Simulation summary

[MgBr(H2O)5]+ in aqueous media, singlet state, octahedral geometry / ωB97M-V/SMD//B3LYP-D4 with no outer waters / IAO partial charge of Mg 1.62 e / IAO charge q(Br) of the ligand atom -0.87 e / average H2O ligand charge (IAO) 0.05 e / IAO charge on the most positive H 0.435 e
reaction Al(N(CH3)2)2* → Al(N(CH3)2)* + N(CH3)2* on Al/Cu-terminated θ-CuAl2(101) / r2SCAN+rVV10//rev-vdW-DF2 (remark: the same calculation in rev-vdW-DF2 missed its lab check; the surface itself rearranges) / E_TS − E_IS, with the adsorbed reactant as initial state 0.49 eV
orthorhombic Hf0.5Zr0.5O2 between W(001) electrodes, added F atom (bonded to 2 Hf at 2.17 to 2.24 Å and 1 W at 2.20 Å; 2.1 Å into the orthorhombic Hf0.5Zr0.5O2 from the electrode's outer plane that the polarization points towards) at F on O's site (2.1 Å into the orthorhombic Hf0.5Zr0.5O2 from the electrode's outer plane that the polarization points towards) in a stack / r2SCAN ΔSCF (remark: atoms' shifts narrowly missed their lab check; one small model of the interface; the oxide's binding energies are probably too high) / F 1s BE (vs. E_F, calibrated to one measured line) 686.25 eV
N on O's site with added H near the interface of amorphous Al2O3 on β-Ga2O3(-201), interface 1, 3.3 Å deep in β-Ga2O3 / HSE06 (remark: one site in one model) / net magnetic moment (spin only) in charge state +2 0.00 μB